crystal & system & method & remark & result \\
\hline
a-InGaO (In:Ga = 1:1) & O atom (bonded to 3 In and 1 Ga; 3.46 Å from the defect) at interstitial H (charge +1; as a hydroxyl; nearest metals Ga at 2.4 Å, Ga at 2.5 Å, In at 2.6 Å, In at 2.6 Å and In at 2.7 Å) & LAK on r2SCAN geometries & such values missed their lab check; a learned potential made the glass & quadrupole coupling C_Q of ¹⁷O 2.95 MHz \\
a-GaZnO (Ga:Zn = 1:1) & O atom (bonded to 2 Ga and 1 Zn; 2.78 Å from the defect) at an O vacancy holding one H (charge -1; as H on metal; the missing O was bonded to 2 Ga and 1 Zn; nearest metals Ga at 1.8 Å, Ga at 1.8 Å, Zn at 2.4 Å, Zn at 3.0 Å and Zn at 3.3 Å) & DFT-r2SCAN & such values missed their lab check; a learned potential made the glass; metals trap two of the electrons & quadrupole coupling C_Q of ¹⁷O 5.46 MHz; field-gradient asymmetry η 0.26 \\
a-InZnO (In:Zn = 1:5) & O atom (bonded to 4 Zn; 3.79 Å from the defect) at interstitial H (charge -1; as a hydroxyl; nearest metals Zn at 2.4 Å, Zn at 2.5 Å, Zn at 2.7 Å, Zn at 2.8 Å and In at 2.8 Å) & LAK on r2SCAN geometries & such values missed their lab check; a learned potential made the glass; it may ionize in a larger cell; metals trap two of the electrons, and in HSE06 such forms are almost never as stable as charge +1; includes a lasting rearrangement of the glass & quadrupole coupling C_Q of ¹⁷O 1.28 MHz \\
a-InGaO (In:Ga = 3:1) & O atom (bonded to 3 In; 2.39 Å from the defect) at an O vacancy holding one H (charge +1; as H on metal; the missing O was bonded to 3 In and 1 Ga; nearest metals Ga at 2.0 Å, In at 2.1 Å, In at 2.2 Å, In at 2.4 Å and In at 3.6 Å) & DFT-r2SCAN & such values missed their lab check; a learned potential made the glass & quadrupole coupling C_Q of ¹⁷O 4.34 MHz; field-gradient asymmetry η 0.81 \\
a-Ga₂O₃ & O atom (bonded to 3 Ga; 3.11 Å from the defect) at interstitial H (charge +1; as a hydroxyl; nearest metals Ga at 2.3 Å, Ga at 2.3 Å, Ga at 2.5 Å, Ga at 2.5 Å and Ga at 3.1 Å) & HSE06 on r2SCAN geometries & such values missed their lab check; a learned potential made the glass & quadrupole coupling C_Q of ¹⁷O 6.64 MHz \\
a-InGaO (In:Ga = 1:2) & O atom (bonded to 1 In and 2 Ga at 1.85 to 2.10 Å) (the lower in coupling of 2 such), defect-free, melt-quenched sample 7 & r2SCAN with semicore states & such values missed their lab check; a learned potential made the glass & quadrupole coupling C_Q of ¹⁷O 5.16 MHz \\
a-GaZnO (Ga:Zn = 2:1) & O atom (bonded to 3 Ga; 3.01 Å from the defect) at an O vacancy (charge 0; the missing O was bonded to 2 Ga and 1 Zn; nearest metals Ga at 1.5 Å, Ga at 1.6 Å, Zn at 1.6 Å, Zn at 3.7 Å and Ga at 3.8 Å) & LAK on r2SCAN geometries & such values missed their lab check; a learned potential made the glass & quadrupole coupling C_Q of ¹⁷O 4.18 MHz \\
amorphous multicomponent oxide with In, Ga and Zn cations in a mole ratio of 2:1:3 & O atom (bonded to 2 In and 2 Zn; 3.46 Å from the defect) at an O vacancy (charge 0; the missing O was bonded to 2 In, 1 Ga and 1 Zn; nearest metals In at 1.7 Å, Zn at 1.9 Å, Ga at 2.1 Å, In at 2.7 Å and Zn at 3.7 Å) & LAK on r2SCAN geometries & such values missed their lab check; a learned potential made the glass & quadrupole coupling C_Q of ¹⁷O 3.04 MHz \\
a-In₂O₃ & O atom (bonded to 4 In; 3.85 Å from the defect) at an O vacancy (charge +2; the missing O was bonded to 3 In; nearest metals In at 2.3 Å, In at 2.4 Å, In at 3.3 Å, In at 3.4 Å and In at 4.0 Å) & HSE06 on r2SCAN geometries & such values missed their lab check; a learned potential made the glass; includes a lasting rearrangement of the glass & quadrupole coupling C_Q of ¹⁷O -2.64 MHz \\
amorphous In-Ga-Zn oxide (In:Ga:Zn = 1:4:1) & O atom (bonded to 2 Ga and 1 Zn at 1.90 to 2.07 Å), defect-free, quenched sample 7 & LAK on r2SCAN geometries & such values missed their lab check; a learned potential made the glass & quadrupole coupling C_Q of ¹⁷O 3.64 MHz \\
amorphous multicomponent oxide with In, Ga and Zn cations in a mole ratio of 3:1:1 & O atom (bonded to 3 In; 3.17 Å from the defect) at an O vacancy (charge 0; the missing O was bonded to 2 In and 2 Zn; nearest metals Zn at 1.4 Å, Zn at 1.5 Å, In at 2.4 Å, In at 2.6 Å and Zn at 3.6 Å) & HSE06 on r2SCAN geometries & such values missed their lab check; a learned potential made the glass & quadrupole coupling C_Q of ¹⁷O 5.40 MHz \\
a-GaZnO (Ga:Zn = 5:1) & O atom (bonded to 3 Ga; 2.45 Å from the defect) at an O vacancy holding one H (charge +1; as H on metal; the missing O was bonded to 3 Ga; nearest metals Ga at 1.6 Å, Ga at 2.0 Å, Ga at 3.0 Å, Ga at 3.1 Å and Zn at 3.3 Å) & HSE06 on r2SCAN geometries & such values missed their lab check; a learned potential made the glass; includes a lasting rearrangement of the glass & quadrupole coupling C_Q of ¹⁷O 5.66 MHz \\
amorphous multicomponent oxide with In, Ga and Zn cations in a mole ratio of 10:1:1 & O atom (bonded to 3 In and 1 Ga; 3.81 Å from the defect) at interstitial H (charge -1; as H on metal; nearest metals In at 1.9 Å, In at 2.1 Å, Ga at 2.3 Å, Ga at 2.6 Å and In at 2.8 Å) & LAK on r2SCAN geometries & such values missed their lab check; a learned potential made the glass; usually not the lowest form at this charge & quadrupole coupling C_Q of ¹⁷O -2.18 MHz \\
amorphous In-Zn oxide (In:Zn = 1:2) & O atom (bonded to 4 Zn; to 1 In and 3 Zn without the defect; 2.65 Å from the defect) at an O vacancy holding one H (charge -1; as H on metal; the missing O was bonded to 4 Zn; nearest metals Zn at 1.7 Å, Zn at 1.8 Å, Zn at 2.3 Å, Zn at 3.2 Å and Zn at 3.4 Å) & DFT-r2SCAN & such values missed their lab check; a learned potential made the glass; it may ionize in a larger cell; metals trap two of the electrons, and in HSE06 such forms are almost never as stable as charge +1; includes a lasting rearrangement of the glass & quadrupole coupling C_Q of ¹⁷O 2.72 MHz; field-gradient asymmetry η 0.51 \\
a-InZnO (In:Zn = 1:1) & O atom (bonded to 1 In and 3 Zn; 3.43 Å from the defect) at an O vacancy (charge 0; the missing O was bonded to 1 In and 2 Zn; nearest metals In at 1.2 Å, Zn at 1.8 Å, Zn at 1.8 Å, In at 3.4 Å and Zn at 3.5 Å) & LAK on r2SCAN geometries & such values missed their lab check; a learned potential made the glass & quadrupole coupling C_Q of ¹⁷O -1.98 MHz \\
amorphous Ga-Zn oxide (Ga:Zn = 1:2) & O atom (neighbours Ga at 1.91 Å (which has 4 O), Zn at 1.94 Å (4 O), Zn at 1.99 Å (3 O), Zn at 2.04 Å (4 O); 2.54 Å from the defect) at interstitial H (charge -1; as H on metal; nearest metals Zn at 1.7 Å, Zn at 1.7 Å, Zn at 2.6 Å, Ga at 2.7 Å and Zn at 2.7 Å) & HSE06 on r2SCAN geometries & such values missed their lab check; a learned potential made the glass; usually not the lowest form at this charge & quadrupole coupling C_Q of ¹⁷O 2.22 MHz; field-gradient asymmetry η 0.56 \\
amorphous multicomponent oxide with In, Ga and Zn cations in a mole ratio of 3:2:1 & O atom (bonded to 3 In and 1 Zn; 3.65 Å from the defect) at interstitial H (charge +1; as a hydroxyl; nearest metals In at 2.6 Å, In at 2.6 Å, Ga at 2.6 Å, Ga at 2.7 Å and In at 3.0 Å) & HSE06 on r2SCAN geometries & such values missed their lab check; a learned potential made the glass & quadrupole coupling C_Q of ¹⁷O -1.60 MHz \\
a-InGaZnO₄ & O atom (bonded to 2 In, 1 Ga and 1 Zn; 3.52 Å from the defect) at an O vacancy holding one H (charge -1; as H on metal; the missing O was bonded to 1 Ga and 3 Zn; nearest metals Zn at 1.6 Å, Zn at 1.8 Å, Ga at 1.9 Å, Zn at 2.0 Å and In at 3.4 Å) & LAK on r2SCAN geometries & such values missed their lab check; a learned potential made the glass; metals trap two of the electrons, and in HSE06 such forms are almost never as stable as charge +1 & quadrupole coupling C_Q of ¹⁷O 2.82 MHz \\
amorphous In-Ga oxide (In:Ga = 1:5) & O atom (bonded to 1 In and 2 Ga at 1.81 to 2.15 Å), defect-free, quenched sample 6 & r2SCAN with semicore states & such values missed their lab check; a learned potential made the glass & quadrupole coupling C_Q of ¹⁷O 4.33 MHz \\
amorphous multicomponent oxide with In, Ga and Zn cations in a mole ratio of 5:1:6 & O atom (bonded to 1 In, 1 Ga and 2 Zn; 2.59 Å from the defect) at an O vacancy with one H 3.2 Å away (charge -1; as H on metal; the missing O was bonded to 1 In, 1 Ga and 1 Zn; the metals nearest to the vacant site are In at 1.7 Å, In at 2.0 Å, In at 2.3 Å, Zn at 2.3 Å and Zn at 3.7 Å) & DFT-r2SCAN & such values missed their lab check; a learned potential made the glass; the structure isn't a minimum in HSE06; metals trap two of the electrons, and in HSE06 such forms are almost never as stable as charge +1; the sign means little, as η is near 1 & quadrupole coupling C_Q of ¹⁷O 2.57 MHz; field-gradient asymmetry η 0.90 \\
a-InZnO (In:Zn = 5:1) & O atom (bonded to 2 In and 1 Zn; 2.68 Å from the defect) at interstitial H (charge -1; as H on metal; nearest metals Zn at 1.7 Å, In at 2.0 Å, Zn at 2.5 Å, Zn at 3.2 Å and In at 3.3 Å) & LAK on r2SCAN geometries & such values missed their lab check; a learned potential made the glass; usually not the lowest form at this charge & quadrupole coupling C_Q of ¹⁷O 5.46 MHz \\
amorphous In-Ga-Zn oxide (In:Ga:Zn = 4:2:3) & O atom (bonded to 3 In; 3.11 Å from the defect) at an O vacancy with one H 2.7 Å away (charge -1; as H on metal; the missing O was bonded to 1 In, 1 Ga and 1 Zn; the metals nearest to the vacant site are Zn at 1.8 Å, In at 1.8 Å, In at 2.8 Å, In at 2.9 Å and Ga at 3.1 Å) & LAK on r2SCAN geometries & such values missed their lab check; a learned potential made the glass; metals trap two of the electrons, and in HSE06 such forms are almost never as stable as charge +1 & quadrupole coupling C_Q of ¹⁷O 3.21 MHz \\
a-InZnO (In:Zn = 2:1) & O atom (bonded to 3 In; 2.82 Å from the defect) at an O vacancy holding two H (charge +2; as one H on metal and a hydroxyl; the missing O was bonded to 2 In and 2 Zn; nearest metals Zn at 2.2 Å, In at 2.2 Å, Zn at 2.3 Å, In at 2.6 Å and In at 2.9 Å) & LAK on r2SCAN geometries & such values missed their lab check; a learned potential made the glass; includes a lasting rearrangement of the glass & quadrupole coupling C_Q of ¹⁷O 5.08 MHz \\
amorphous In-Ga-Zn oxide (In:Ga:Zn = 1:1:2) & O atom (neighbours Zn at 1.87 Å (which has 3 O), Zn at 2.06 Å (4 O), In at 2.23 Å (5 O), In at 2.30 Å (5 O); 3.11 Å from the defect) at an O vacancy (charge +2; the missing O was bonded to 2 In and 2 Zn; nearest metals Zn at 2.3 Å, In at 2.3 Å, In at 2.4 Å, Zn at 2.9 Å and Zn at 3.2 Å) & DFT-r2SCAN & such values missed their lab check; a learned potential made the glass; includes a lasting rearrangement of the glass & quadrupole coupling C_Q of ¹⁷O -2.52 MHz; field-gradient asymmetry η 0.40 \\